Calculated properties

We ran MS2 on ZrNb3C4 (Pmmm, No. 47) (remark: doubtful: it includes the strain energy of another functional's geometry) and found that its heat of formation is -0.66 eV per atom.
When AlB2N2P (P3m1, No. 156) is calculated with DFT-PBE, the heat of formation is -0.72 eV per atom.
When Ti2NbCN2 (P3m1, No. 156) is calculated with DFT (LDA) (remark: doubtful: it includes the strain energy of another functional's geometry), the heat of formation is -1.59 eV per atom.
We ran DFT-PBEsol on RuRhAl2 (P4/mmm, No. 123) (2 + 2 superlattice) and found that its heat of formation is -0.89 eV per atom.